Computed values

Calculations on LiPd2Sn (space group Fm-3m) with RPBE (remark: not checked against measurements; the lattice has imaginary phonons at 295 K in one or more functionals) yield a ballistic conductance per area (across the (001) plane) of 0.876 ×10¹⁵ S/m², a ballistic conductance per area (across the (110) plane) of 0.861 ×10¹⁵ S/m², a ballistic conductance per area (across the (111) plane) of 0.877 ×10¹⁵ S/m² and a ballistic conductance per area (mean over all planes) of 0.869 ×10¹⁵ S/m².

Calculations on one H2O molecule in amorphous phase of Ta₃N₅ (at one cell's lowest site, centred 2.05 Å from the nearest atom of the undisturbed glass, closest contact H to N 1.62 Å, at rest) with r2SCAN+rVV10 (remark: a learned potential made the glass; bonds of the glass change; for the intact gas, which may also react with the glass) yield a Bader charge of the molecule of -0.06 e, a longest bond length in the molecule of 1.024 Å, a largest displacement of an atom of the glass of 0.64 Å and a strain energy of the glass of 0.75 eV.

Calculations on SiBrCl_ads → SiCl_ads + Br_ads on silicon-terminated tetragonal WSi₂(112) with optB88-vdW//rev-vdW-DF2 (remark: not checked against measurements) yield a reaction energy (each species adsorbed separately) of -0.26 eV.

With DD-PBE0 on r2SCAN geometries, we obtain for an extra Co atom in amorphous hydrogenated SiC (SiC:H) containing 42% H (Fermi level at mid-gap) (remark: not checked against measurements; the glass is a bond-switching model) a most stable charge state of 0.00 e.